First-principles data

AgAu4Sn (C2/m, No. 12)
functional: r2SCAN
mean bond length at the Ag site for 12-fold coordination: 2.963 angstrom
mean bond length at the Au site for 12-fold coordination: 2.967 angstrom

SnSSe (P3m1), neutral S-on-Sn antisite (site 3 of 4), 36-atom cell, from the pure elements
functional: HSE06+D3(BJ)
remark: doubtful: it includes the strain energy of another functional's geometry
E_form: 2.82 eV

In4GaP3As2 (Imm2, No. 44)
functional: PBEsol
arithmetic mean of the Voigt and Reuss shear moduli: 32.52 GPa
E_Hill: 83.45 GPa
Poisson's ratio (Hill): 0.283
empirical Vickers hardness estimate: 4.910 GPa
polycrystalline P-wave velocity: 4.606 km s⁻¹
polycrystalline transverse sound velocity: 2.533 km s⁻¹

Co3CuAl2 (P4mm, No. 99), neutral V_{Al} (next to 4 Al, 6 Co and 4 Cu), 24 atoms/cell
functional: HISS
largest single-site spin moment (m_max): 1.828 μB

ordered ReSe0.5Te1.5 (P-1, No. 2)
functional: SevenNet-0+D3(BJ) (machine-learned potential)
remark: without LO-TO splitting
highest optical phonon frequency at Γ: 250 cm⁻¹

Ta4Cr3WN4 (I4mm)
functional: r2SCAN
volume per atom: 11.4 A^3/atom

InWO4F (C2/m, No. 12), S_{O} (site 1 of 3), 1/16 substitution
functional: HSE06
lattice parameter a: 9.096 angstrom
b lattice parameter: 7.114 angstrom
lattice constant c: 9.114 angstrom
d_avg (doped site to nearest atom): 2.225 angstrom
ΔV/V (per-atom volumes): 0.461 %

Cu2Ni3Sn2 (Cm), (010) surface, 9.7 Å film
functional: HISS
calculated VBM–CBM gap: 0.00 eV

Cd4HgSSe4 (Imm2, No. 44)
functional: HISS
calculated largest E_g near the Fermi energy: 1.561 eV
calculated occupied-unoccupied gap: 1.561 eV

MgRh5Zn4 (P4/mmm), (110) surface, 6.4 Å film
functional: BLYP
average DOS within approximately ±0.2 eV of the Fermi level: 0.968 states/eV per atom

CaY2ZrAs4 (P2/m, No. 10), Si_{As} (next to 1 Ca, 3 Y and 2 Zr), 1/16 substitution
functional: SOGGA
remark: doubtful: it includes the strain energy of another functional's geometry
substitution energy: 1.87 eV

Ba2AuSe (Pmmn)
functional: r2SCAN
volume per atom: 37.0 A^3/atom

Ag4Cu2Al7In (Cm, No. 8), middle pair
functional: vdW-DF-C09
remark: doubtful: it includes the strain energy of another functional's geometry
pair interaction energy E_int (negative values indicate attraction): 0.029 eV

Zn8S3Se3Te2 (P3m1, No. 156), neutral Se_{Te} (site 1 of 2), 48-site supercell, all Δμ = 0 relative to the elemental phases
functional: PBEsol
E_form: -0.81 eV

MgTl2SiTe4 (I-42m), neutral Si vacancy, 32-atom cell, from the pure elements
functional: TM
remark: doubtful: it includes the strain energy of another functional's geometry
E_form: 2.44 eV

ordered Cd0.5Zn0.5Te (P1, No. 1), Li_{Zn} (site 1 of 3), 1/6 substitution
functional: r2SCAN
lattice parameter a: 4.425 angstrom
b lattice parameter: 7.381 angstrom
lattice constant c: 11.89 angstrom
mean distance between the dopant and its 4 nearest neighbours: 2.702 angstrom
ΔV/V (per-atom volumes): -0.022 %